Computed values

* Cl at the (10-12)[1-210] symmetric tilt grain boundary of hcp Ru, on the Ru site under the strongest compression, 1 solute/0.69 nm²: DFT (r2SCAN) (remark: this method missed its lab check) E_seg relative to a substitutional site in bulk Ru (negative if bound) -1.04 eV